First-principles data

Within ωB97M-V/SMD//B3LYP-D4, the first transition state in the aqueous cleavage of the Al-O bond of Al(OH)2(H2O)-OSi(OH)3 (a cluster model of a silicate of Al) by HF with H3O⁺ (3 further explicit waters, etchant at 1 mol/L, its parts already together, a path on which the metal first binds the new group; at this point: Al-F forms and H transfer) is found to have a Wiberg bond order between the central Al and the leaving O of 0.59, an IAO-derived charge of the aluminum center of 1.56 e, a partial charge on the leaving oxygen from intrinsic atomic orbital analysis of -1.06 e and a bond order (Wiberg) of the nascent Al–F bond of 0.14.

Within ωB97M-V/SMD//B3LYP-D4, the fourth transition state in the aqueous cleavage of the Al-O bond of Al(OH)2(H2O)-OSi(OH)3 (a cluster model of a silicate of Al) by H2O2 (keeping its O-O bond) (3 further explicit waters, etchant at 1 mol/L, a path on which the metal first binds the new group; at this point: Al-O breaks) is found to have a Wiberg bond order between the central Al and the leaving O of 0.14, an IAO-derived charge of the aluminum center of 1.51 e and a partial charge on the leaving oxygen from intrinsic atomic orbital analysis of -0.88 e.

the third transition state in the aqueous cleavage of the Al-O bond of Al(OH)2(H2O)-OSi(OH)3 (a cluster model of a silicate of Al) by oxalic acid (3 further explicit waters, etchant at 1 mol/L, a path on which the metal first binds the new group; at this point: H transfer) was studied in ωB97M-V/SMD//B3LYP-D4, where its Wiberg bond order between the central Al and the leaving O equals 0.40, its IAO-derived charge of the aluminum center equals 1.44 e and its partial charge on the leaving oxygen from intrinsic atomic orbital analysis equals -0.97 e.

Within ωB97M-V/SMD//B3LYP-D4, the first intermediate in the aqueous cleavage of the Al-O bond of Al(OH)2(H2O)-OSi(OH)3 (a cluster model of a silicate of Al) by NH2OH (by its O) (3 further explicit waters, etchant at 1 mol/L, a path on which the metal first binds the new group; at this point: with the bond whole and a new group other than water on the metal) is found to have a Wiberg bond order between the central Al and the leaving O of 0.58, an IAO-derived charge of the aluminum center of 1.52 e and a partial charge on the leaving oxygen from intrinsic atomic orbital analysis of -1.07 e.

Within ωB97M-V/SMD//B3LYP-D4, the second intermediate in the aqueous cleavage of the Al-O bond of Al(OH)2(H2O)-OAl(OH)2(H2O) (a cluster model of Al2O3) by HO2⁻ (keeping its O-O bond) (3 further explicit waters, etchant at 1 mol/L, a path on which the metal first binds the new group; at this point: with the bond whole and a new group other than water on the metal) is found to have a Wiberg bond order between the central Al and the leaving O of 0.59, an IAO-derived charge of the aluminum center of 1.49 e and a partial charge on the leaving oxygen from intrinsic atomic orbital analysis of -1.11 e.